rhombohedral BeNi7Sn8(BO3)16 (R-3, rhombohedral), temperature: 300 by PET-OMat, anharmonic (SCPH), at 300 K, on a structure that the potential relaxed and DFT didn't => volume at 300 K from SCPH with a machine-learned potential 9.81 Å^3/atom
monoclinic SrCaMgSi2O7 (P21, monoclinic) by r2SCAN+rVV10 => D_calc 3.38 g/cc, decomposition energy (negative if stable) 12 meV atom⁻¹, cohesion energy 6.24 eV atom⁻¹